vdW-DF2 run on MnAl2O4 spinel [Fd-3m] finished: Mn spin magnetic moment ms = 3.91 μB; vs expt.: ordered moment 3.7 μB (spinel, for Mn, neutron diffraction)
PBE+U run on PbFeO(BO3) [Pnma] finished: bulk modulus K = 53 GPa